Simulation summary

Ca$_8$Sb$_4$H$_2$O (I4/mmm); DFT-r2SCAN; electrons per atom (filled shells, Sb 5s) 1.8; band centre from the valence band top (filled shells, Sb 5s) -8.45 eV; electrons per atom (filled shells, Sb 5p) 5.0; band centre from the valence band top (filled shells, Sb 5p) -1.49 eV; electrons per atom (filled shells, O 2p) 5.4; band centre from the valence band top (filled shells, O 2p) -3.83 eV
CoSbS$_2$ (R$\bar{3}$m); DFT-r2SCAN; field gradient Vzz (Co) 3.21 ×10²¹ V/m²; field gradient's asymmetry (Co) 0.00; quadrupole coupling size (Co) 32.6 MHz; highest NQR line (Co) 6.99 MHz; field gradient Vzz (Sb) 23.1 ×10²¹ V/m²; field gradient's asymmetry (Sb) 0.00
Y$_2$Ir$_5$B$_2$ (R$\bar{3}$m); DFT-r2SCAN; bulk modulus 231 GPa
Bi$_2$Cu$_2$HfO$_4$S$_2$ (I4/mmm); DFT-HSE06; theoretical band gap 1.39 eV
ScMg$_2$Sn (P4/mmm); DFT-r2SCAN; volume 21.7 Å³/atom
Ca$_2$AlGeAs (P2$_1$/m); DFT-r2SCAN; electron effective mass 0.31 m_e
HoSnGe (Cmcm); DFT-r2SCAN; states at Fermi level with spin-orbit coupling 0.40 per eV per atom
MgMnGe2O6 (C2/c); r2SCAN+U; shear modulus 62.5 GPa; Young's modulus 160 GPa; Poisson ratio 0.28; density 4.67 g/cm³; hydrostatic bulk modulus 117 GPa; universal anisotropy index 0.41